DFT results

Formula, Space group, Theory, Result
HfOsGe, P-62m, DFT-r2SCAN, Ge 4p PDOS per atom integrated over occupied states 3.0; occupied Ge 4p band centre relative to E_F -4.35 eV
Ca2Zn4InGa3, P-4m2, DFT-r2SCAN, Zn 3d PDOS per atom integrated over occupied states 10; occupied Zn 3d band centre relative to E_F -7.53 eV; In 5s PDOS per atom integrated over occupied states 1.3; occupied In 5s band centre relative to E_F -5.81 eV; In 5p PDOS per atom integrated over occupied states 2.8; occupied In 5p band centre relative to E_F -3.21 eV
LaPtO3, P21/m, DFT-r2SCAN, La 5d PDOS per atom integrated over occupied states 1.1; occupied La 5d band centre relative to E_F -3.63 eV; La 4f PDOS per atom integrated over occupied states 0.2; occupied La 4f band centre relative to E_F -2.49 eV; Pt 5d PDOS per atom integrated over occupied states 7.9; occupied Pt 5d band centre relative to E_F -2.99 eV
TiCu8Zn2, C2/m, DFT-r2SCAN, Ti 3d PDOS per atom integrated over occupied states 3.1; occupied Ti 3d band centre relative to E_F -2.35 eV; Cu 3d PDOS per atom integrated over occupied states 9.8; occupied Cu 3d band centre relative to E_F -3.41 eV; Zn 3d PDOS per atom integrated over occupied states 10; occupied Zn 3d band centre relative to E_F -7.79 eV
Tl3Cd2PaSe6, C2/m, r2SCAN+rVV10, Tl 6s PDOS per atom integrated over occupied states 1.9; centre of gravity of the occupied Tl 6s states with respect to the top of the valence band -4.37 eV; Tl 6p PDOS per atom integrated over occupied states 1.0; Cd 4d PDOS per atom integrated over occupied states 10; centre of gravity of the occupied Cd 4d states with respect to the top of the valence band -8.19 eV; Pa 6d PDOS per atom integrated over occupied states 2.7
MnPd9Te2, P4/mmm, DFT-r2SCAN, Mn 3d PDOS per atom integrated over occupied states 5.4; occupied Mn 3d band centre relative to E_F -3.12 eV; Pd 4d PDOS per atom integrated over occupied states 9.4; occupied Pd 4d band centre relative to E_F -2.72 eV; Te 5s PDOS per atom integrated over occupied states 1.8; occupied Te 5s band centre relative to E_F -12.43 eV
CaRhPd2In4, R-3m, DFT-r2SCAN, Rh 4d PDOS per atom integrated over occupied states 8.5; occupied Rh 4d band centre relative to E_F -2.23 eV; Pd 4d PDOS per atom integrated over occupied states 9.4; occupied Pd 4d band centre relative to E_F -3.21 eV; In 5s PDOS per atom integrated over occupied states 1.2; occupied In 5s band centre relative to E_F -5.80 eV
MgAlB14, Imma, DFT-r2SCAN, Al 3p PDOS per atom integrated over occupied states 1.3; occupied Al 3p band centre relative to E_F -9.75 eV; B 2p PDOS per atom integrated over occupied states 2.4; occupied B 2p band centre relative to E_F -6.94 eV
Sr2InBi4, I4/mmm, r2SCAN+rVV10, In 5s PDOS per atom integrated over occupied states 1.7; occupied In 5s band centre relative to E_F -4.68 eV; In 5p PDOS per atom integrated over occupied states 1.8; Bi 6s PDOS per atom integrated over occupied states 1.8; occupied Bi 6s band centre relative to E_F -10.69 eV; Bi 6p PDOS per atom integrated over occupied states 3.6
TlAgCu2F8, I422, r2SCAN+U, Cu 3d PDOS per atom integrated over occupied states 9.1; centre of gravity of the occupied Cu 3d states with respect to the top of the valence band -4.07 eV; F 2p PDOS per atom integrated over occupied states 5.7; centre of gravity of the occupied F 2p states with respect to the top of the valence band -4.16 eV
Ca5La, P-6m2, DFT-r2SCAN, La 5d PDOS per atom integrated over occupied states 2.6; occupied La 5d band centre relative to E_F -0.79 eV; La 4f PDOS per atom integrated over occupied states 0.1; occupied La 4f band centre relative to E_F -0.65 eV
LaPdSn5, P4/mmm, DFT-r2SCAN, Sn 5s PDOS per atom integrated over occupied states 1.5; occupied Sn 5s band centre relative to E_F -7.23 eV; Sn 5p PDOS per atom integrated over occupied states 2.4; occupied Sn 5p band centre relative to E_F -3.20 eV